compound  symmetry  case  functional  remark  result
W7Mo  P-4m2  -  revTPSS  -  DOS near E_F (about ±0.4 eV) 0.460 states/eV per atom
YbFe2Ge2  I4/mmm  -  PBEsol+SOC  4f moments left out  DOS near E_F (about ±0.4 eV) 0.878 states/eV per atom; largest single-site spin moment (m_max) 1.830 μ_B; largest magnitude of the atomic orbital moment μ_L 0.059 μ_B
WIrRh2  Amm2  -  r²SCAN  -  DOS near E_F (about ±0.4 eV) 0.648 states/eV per atom
Ta2V3Sn  P6_3/mmc  Ga atom occupying a Sn lattice site, 25% Ga doping  r²SCAN+D3(BJ)-ATM  -  DOS near E_F (about ±0.4 eV) 1.071 states/eV per atom
Co2Te2ClBr  Pmm2  neutral Te-on-Co antisite defect (next to 2 Br and 4 Te), calculated in a cell of 24 atoms  rVV10  doubtful  DOS near E_F (about ±0.4 eV) 0.574 states/eV per atom; total spin magnetic moment of the cell 0.000 μ_B
In6GaBi  P4/mmm  Cd atom occupying an In lattice site (next to 4 Ga and 8 In), site fraction 1/24  GGA-PBEsol  -  DOS near E_F (about ±0.4 eV) 0.427 states/eV per atom
ZrNi4P2  P4_2/mnm  -  r²SCAN  -  DOS near E_F (about ±0.4 eV) 0.677 states/eV per atom
Rh4Ni2In2BC  I4/mmm  -  LAK  -  DOS near E_F (about ±0.4 eV) 0.402 states/eV per atom
BaO2F  R3m  neutral vacancy on the O sublattice (5-fold site), calculated in a cell of 32 atoms  HSEsol  doubtful: the cells may be in different spin or electronic states, so their differences needn't come from the stated change  DOS near E_F (about ±0.4 eV) 0.463 states/eV per atom
MgPdGa  Pnma  -  MGGAC  -  DOS near E_F (about ±0.4 eV) 0.303 states/eV per atom
Ba2ZnSi3  Fmmm  Al substituting for Zn, 1 in 4  r²SCAN+SOC  -  DOS near E_F (about ±0.4 eV) 0.400 states/eV per atom
Cd4HgO5  C2/m  N substituting for O (next to 6 Cd), 1 in 15  r²SCAN+D3(BJ)-ATM  -  DOS near E_F (about ±0.4 eV) 0.296 states/eV per atom
LaCo3CuC  P6/mmm  Ge atom occupying a C lattice site, site fraction 1/6  SCAN+rVV10  -  DOS near E_F (about ±0.4 eV) 0.736 states/eV per atom
Y6P3TeSe2  P-1  As atom occupying a P lattice site (site 2 of 2), site fraction 1/9  r²SCAN  -  DOS near E_F (about ±0.4 eV) 0.320 states/eV per atom
Ca2HfPt4Ga3  P-4m2  neutral Hf self-interstitial, calculated in a cell of 30 atoms  GGA-PBEsol  -  DOS near E_F (about ±0.4 eV) 0.493 states/eV per atom
Y2PtZn3  Pmm2  Al atom occupying a Zn lattice site (next to 2 Pt and 1 Zn), site fraction 1/24  HSEsol  -  DOS near E_F (about ±0.4 eV) 0.523 states/eV per atom